DFT results

At the PBE level, Fe3Ni3AlSb [Amm2] (+1.5% biaxial strain in the (001) plane) shows a net magnetic moment of 0.82 μB/atom. At the WC level, Fe3Co2Pd5 [C2/m, No. 12] (+1.6% biaxial strain parallel to (100)) shows a net magnetic moment of 1.46 μB/atom.